When the yttrium zirconium antimonide YZrSb (space group #129) is calculated with GGA-PBEsol, the electrical resistivity at 300 K is 41 μΩ cm.
When CaMgGe2Al (space group #119) is calculated with r²SCAN, the electrical resistivity at 300 K is 44 μΩ cm.
When TaMo5 intermetallic (space group #123) is calculated with GGA-PBEsol, the electrical resistivity at 300 K is 5 μΩ cm.
We ran GGA-PBEsol on TiTaWRu intermetallic (space group #99) and found that its electrical resistivity at 300 K is 10 μΩ cm.
We ran r²SCAN on Pt2CuAl5 intermetallic (space group #6) (with the lattice vectors of Ni2CuAl5) and found that its electrical resistivity at 300 K is 14 μΩ cm.
When CuRh2 (space group P-3m1) (on the lattice of IrRh2) is calculated with r²SCAN, the electrical resistivity at 300 K is 9 μΩ cm.
When the titanium phosphide Ti3P (space group #223) is calculated with GGA-PBEsol (remark: doubtful), the electrical resistivity at 300 K is 101 μΩ cm.
We ran GGA-PBEsol on Ir2ZnGe (space group Fm-3m) (remark: doubtful) and found that its electrical resistivity at 300 K is 14 μΩ cm.
We ran GGA-PBEsol on BaZnSn intermetallic (space group #194) (remark: doubtful) and found that its electrical resistivity at 300 K is 67 μΩ cm.
When ScPt6In intermetallic (space group #123) is calculated with GGA-PBEsol, the electrical resistivity at 300 K is 17 μΩ cm.
We ran r²SCAN on NbMo intermetallic (space group #227) and found that its electrical resistivity at 300 K is 5 μΩ cm.
When MgTi2Pd3 intermetallic (space group #123) is calculated with GGA-PBEsol, the electrical resistivity at 300 K is 30 μΩ cm.
We ran r²SCAN on Ti2TaSn (space group Fm-3m) and found that its electrical resistivity at 300 K is 38 μΩ cm.
When NbV2Au3 (space group P4/mmm) is calculated with r²SCAN, the electrical resistivity at 300 K is 24 μΩ cm.
When MgAgCu2 intermetallic (space group #119) is calculated with r²SCAN, the electrical resistivity at 300 K is 4 μΩ cm.
We ran r²SCAN on the niobium nitride NbN (space group #8) and found that its electrical resistivity at 300 K is 80 μΩ cm. In the lab, NbN (phase not stated) shows a resistivity of 78 μΩ cm.
When MgRhCu2 intermetallic (space group #119) (with the lattice vectors of MgAgCu2) is calculated with GGA-PBEsol, the electrical resistivity at 300 K is 12 μΩ cm.
When HfZrCSe (space group #186) (with the lattice vectors of HfZrCS) is calculated with r²SCAN, the electrical resistivity at 300 K is 13 μΩ cm.
We ran GGA-PBEsol on Sr2ZnGa3 intermetallic (space group #25) (remark: doubtful: it relaxed to a cell whose proportions differ from the given one's by over 8%) and found that its electrical resistivity at 300 K is 36 μΩ cm.
We ran GGA-PBEsol on TiRhPtIn intermetallic (space group #119) (with the lattice vectors of ScRhPtIn) and found that its electrical resistivity at 300 K is 99 μΩ cm.
We ran r²SCAN on the calcium platinum nitride CaPtN (space group #123) and found that its electrical resistivity at 300 K is 4 μΩ cm.
When LaGaAl intermetallic (space group #38) is calculated with r²SCAN, the electrical resistivity at 300 K is 43 μΩ cm.
We ran GGA-PBEsol on Zr3IrRh2Zn3 intermetallic (space group #189) (remark: doubtful) and found that its electrical resistivity at 300 K is 132 μΩ cm.
We ran GGA-PBEsol on Cu6InSn intermetallic (space group #187) and found that its electrical resistivity at 300 K is 7 μΩ cm.